Crystal & Space group & Case & Theory & Result & experimental value \\
\hline
InNi$_2$Lu$_2$ & P4/mbm & $\mathrm{Mg_{In}}$, 1-in-6 replacement & r²SCAN & lattice constant a 7.250 Å; lattice constant c 3.538 Å; mean distance from the doped site to its 14 nearest neighbours 3.177 Å; change in volume per atom 0.220 % & - \\
CuAu-type IrNb & - & $\mathrm{Al_{Nb}}$, with 25% aluminum & r²SCAN & lattice constant a 2.874 Å; lattice constant c 3.751 Å; mean distance from the doped site to its 12 nearest neighbours 2.801 Å; change in volume per atom -2.261 % & - \\
Sr2Ag3InBi4 & C222 & Mg substituting for Ag (4-fold site), 1 in 9 & PBEsol & lattice constant a 7.040 Å; lattice constant b 7.080 Å; lattice constant c 11.75 Å; mean distance from the doped site to its 4 nearest neighbours 2.968 Å; change in volume per atom 1.231 % & - \\
MoTaN & P4/nmm & - & r²SCAN & lattice constant a 3.077 Å; lattice constant c 7.812 Å; density 13.06 g/cm³; mean distance to the nearest neighbour 2.192 Å; shortest distance between two atoms 2.186 Å & a = 3.081, c = 7.8 Å (Z phase, filled θ-CuTi type) \\
In$_3$Au$_4$Sb & Pmm2 & $\mathrm{Hg_{Au}}$ (next to 2 Au, 3 In and 4 Sb), 1-in-16 replacement & r²SCAN & lattice constant a 3.941 Å; lattice constant b 4.136 Å; lattice constant c 10.71 Å; mean distance from the doped site to its 9 nearest neighbours 3.084 Å; change in volume per atom 1.236 % & - \\
Ga$_4$Cu$_2$NiSr & R-3m & $\mathrm{Co_{Ni}}$, 1-in-4 replacement & r²SCAN & lattice constant a 4.112 Å; lattice constant c 28.05 Å; mean distance from the doped site to its 8 nearest neighbours 2.515 Å; change in volume per atom -0.117 % & - \\
Al$_3$PdY$_3$Si$_2$ & P-62m & - & r²SCAN & lattice constant a 6.880 Å; lattice constant c 4.255 Å; density 4.857 g/cm³; mean distance to the nearest neighbour 2.746 Å; shortest distance between two atoms 2.680 Å & - \\
Mg2BeCdS4 & R3m & - & r²SCAN & lattice constant a 3.891 Å; lattice constant c 77.64 Å & - \\